DFT results

[MACE-MPA-0 (machine-learned potential)] V4N (Pm-3m), -1% biaxial strain in the (110) plane: elastic strain energy = 1.185 meV atom⁻¹, direction-averaged in-plane stress σip (positive for tension) = -1.584 GPa
[DFT (LDA)] KNbO3 (Pm-3m), uniaxially strained by +0.5% along [001]: elastic strain energy = 0.407 meV atom⁻¹, stress along the uniaxial loading direction (positive for tension) = 2.093 GPa
[PET-OMat-S (machine-learned potential)] Mg2SnO4 (C2/m), +1.5% uniaxial strain along [100], other dimensions held: elastic strain energy = 1.429 meV atom⁻¹, stress along the uniaxial loading direction (positive for tension) = 2.491 GPa
[PET-OMAD-S (machine-learned potential)] ordered Cs0.25Rb0.25Li0.5Br (Imm2), [100], [010] shear strain component = +1.2%: elastic strain energy = 0.069 meV atom⁻¹, τ = 0.063 GPa
[DFT (r2SCAN)] RuAl3 (P6_3/mmc), (11-20) biaxial strain, ε∥ = +2%, ε⊥ = 0 (remark: doubtful): elastic strain energy = 12.48 meV atom⁻¹
[DFT (r2SCAN)] In5GaAl2N2P6 (Cm), +2% uniaxial strain along [001], other dimensions held: elastic strain energy = 3.683 meV atom⁻¹, stress along the uniaxial loading direction (positive for tension) = 2.882 GPa
[MACE-MPA-0+D3(BJ) (machine-learned potential)] MgCu2SiS4 (Pmn21), -0.75% biaxial strain in the (100) plane: elastic strain energy = 0.691 meV atom⁻¹, direction-averaged in-plane stress σip (positive for tension) = -0.810 GPa
[BEEF-vdW] Rb2K2AuBr2Cl (P2/m), biaxially strained by +2.4% in the (001) plane: elastic strain energy = 2.387 meV atom⁻¹, direction-averaged in-plane stress σip (positive for tension) = 0.411 GPa
[DFT (PBEsol)] YbPt5 (Cm), biaxially strained by -1% in the (001) plane (remark: doubtful): elastic strain energy = 3.661 meV atom⁻¹
[MACE-MPA-0+D3(BJ) (machine-learned potential)] Mg6SeS2Te3 (P31m), biaxially strained by -0.5% in the (0001) plane: elastic strain energy = 0.333 meV atom⁻¹, direction-averaged in-plane stress σip (positive for tension) = -0.378 GPa
[SevenNet-l3i5 (machine-learned potential)] VZrCN (R3m), uniaxially strained by +1% along [0001]: elastic strain energy = 1.201 meV atom⁻¹, stress along the uniaxial loading direction (positive for tension) = 3.592 GPa
[DFT (r2SCAN)] In5GaP6 (P3m1), biaxially strained by -2% in the (0001) plane: elastic strain energy = 10.14 meV atom⁻¹, direction-averaged in-plane stress σip (positive for tension) = -3.277 GPa
[DFT (PBEsol)] Fe3AlInSi3 (P-1), biaxially strained by +1% in the (001) plane: elastic strain energy = 2.566 meV atom⁻¹, direction-averaged in-plane stress σip (positive for tension) = 3.259 GPa
[HISS] Heusler MnCo2Ge, biaxially strained by -2% in the (111) plane (remark: doubtful): elastic strain energy = 6.404 meV atom⁻¹, direction-averaged in-plane stress σip (positive for tension) = -2.945 GPa
[DFT (r2SCAN)] ordered Sn0.5Si3.5Ge3C (R3m), (0001) biaxial strain, ε∥ = +1.6%, ε⊥ = 0: elastic strain energy = 6.693 meV atom⁻¹, direction-averaged in-plane stress σip (positive for tension) = 3.472 GPa
[MACE-MPA-0 (machine-learned potential)] Hf2Ge (I4/mcm), +1.5% uniaxial strain along [001]: elastic strain energy = 2.486 meV atom⁻¹, stress along the uniaxial loading direction (positive for tension) = 2.720 GPa
[DFT (PBEsol)] Fe7Sn (I4/mmm), uniaxially strained by -2% along [001]: elastic strain energy = 1.688 meV atom⁻¹, stress along the uniaxial loading direction (positive for tension) = -1.751 GPa
[MACE-MPA-0 (machine-learned potential)] chalcopyrite MgSiAs2, [100], [001] shear strain component = +0.75%: elastic strain energy = 0.159 meV atom⁻¹, τ = 0.283 GPa
[DFT (LDA)] ZrSe3, sheet, +1.2% biaxial strain in its plane: elastic strain energy = 1.837 meV atom⁻¹, average in-plane stress (tensile positive) = 1.351 N/m
[r²SCAN+D3(BJ)] β-InSe (P6_3/mmc), under uniaxial strain of +2% in the [0001] direction, other dimensions fixed: elastic strain energy = 1.081 meV atom⁻¹, stress along the uniaxial loading direction (positive for tension) = 0.539 GPa
[PET-OMat-S+D3(BJ) (machine-learned potential)] C12H10CuN12 (P-1), biaxially strained by +1.5% in the (001) plane: elastic strain energy = 0.238 meV atom⁻¹, direction-averaged in-plane stress σip (positive for tension) = 0.290 GPa
[DFT (r2SCAN)] NaSbO3 (Cmcm), uniaxially strained by +1% along [010]: elastic strain energy = 0.936 meV atom⁻¹, stress along the uniaxial loading direction (positive for tension) = 2.830 GPa
[MACE-MPA-0 (machine-learned potential)] Bi2Si2O7 (C2/m), +1% biaxial strain in the (001) plane, other dimensions held: elastic strain energy = 2.381 meV atom⁻¹, direction-averaged in-plane stress σip (positive for tension) = 2.633 GPa
[DFT (PBEsol)] Zn3STe2 (C222), biaxially strained by -2.25% in the (001) plane: elastic strain energy = 7.174 meV atom⁻¹, direction-averaged in-plane stress σip (positive for tension) = -2.369 GPa